TiCo5S6 (P-31m) by HSE06 hybrid DFT (remark: doubtful: the cell and its end members may not have kept one structure) -> energy of mixing ΔE_mix (reference states: TiS and CoS, both in space group P63/mmc) 69.78 meV per atom